Computed values

transition-state theory on optB88-vdW//r2SCAN+rVV10 predicts that the reaction BuPO3H2 → O2P(OH)Bu* + H* (by O-H scission; BuPO3H2 = butylphosphonic acid) on amorphous Al2O3 surface with an OH density of 7.2 nm⁻² (1.11 nm² cell, gas at 10 Pa) (remark: r2SCAN+rVV10 missed its lab check on sticking probabilities; one patch of a glass that a learned potential made; other bonds change too; the slab has a lower form; with estimated vibrations) has a log10 of the rate constant of the reaction from the adsorbed state in s⁻¹ (250 °C) of 7.1.

transition-state theory on optB88-vdW//r2SCAN+rVV10 predicts that the reaction Ru(chd)(CO)3 → Ru(chd)(CO)3* (between the inhibitors; Ru(chd)(CO)3 = tricarbonyl(1,3-cyclohexadiene)ruthenium) at a full inhibitor layer of (dimethylamino)trimethylsilane (bound by SiMe3(NMe2) → SiC5H14N* + ½ H2; 1.9 per nm²) on clean Ru(0001) (1.57 nm² cell, gas at 10 Pa) (remark: not checked against measurements; from a constrained structure, not a true saddle; the inhibitors move aside, over an unknown barrier; the top may be a constrained point on the way into the layer; with estimated vibrations) has a log10 of the rate constant of the reaction from the adsorbed state in s⁻¹ (250 °C) of 11.5.

transition-state theory on ωB97M-V//r2SCAN+rVV10 gives the reaction [C2H3O2]* + MoO2(acac)2 → acac* + [C2H3O2]MoO2(acac) (MoO2(acac)2 = bis(acetylacetonato)dioxomolybdenum) at a full inhibitor layer of acetic acid (bound by AcOH + NH2* → C2H3O2* + NH3; 4.3 per nm²) on amorphous Si3N4 with 4.3 NH2 and 4.3 NH per nm² (1.16 nm² cell, gas at 10 Pa) (remark: not checked against measurements; a higher saddle may lie on the way; from a constrained structure, not a true saddle; its edge-sharing tetrahedra may be unusually reactive; one patch of a glass that a learned potential made; the slab has a lower form; with estimated vibrations) a log10 of the rate constant of the reaction from the adsorbed state in s⁻¹ (250 °C) of -18.0.

transition-state theory on rev-vdW-DF2//r2SCAN+rVV10 predicts that the reaction [C4H9O3P]H* + Mo(NtBu)2(NMe2)2 → [C4H9O3P]Mo(NtBu)2(NMe2)* + HNMe2 (Mo(NtBu)2(NMe2)2 = bis(tert-butylimido)bis(dimethylamido)molybdenum) at a full inhibitor layer of butylphosphonic acid (bound by BuPO3H2 + OH* → PC4H10O3* + H2O; 3.4 per nm²) on amorphous SiO2 surface with an OH density of 4.1 nm⁻² (1.45 nm² cell, gas at 10 Pa) (remark: not checked against measurements; from a constrained structure, not a true saddle; one patch of a glass that a learned potential made; the slab has a lower form; with estimated vibrations) has a log10 of the rate constant of the reaction from the adsorbed state in s⁻¹ (250 °C) of 8.0 and a log10 of the reaction probability per collision (250 °C) of -6.1.